First-principles data

* MoCuO4 (space group No. 15): TPSS (remark: doubtful: it includes the strain energy of another functional's geometry) ΔEf -1.41 eV per atom; vs experiment: MoCuO4 (P-1): formation enthalpy -226.6 kcal/mol